DFT results

monoclinic Y4SnSbSe2 [P2/m, monoclinic]
functional: r²SCAN+rVV10
elastic constant C46: 19.6 GPa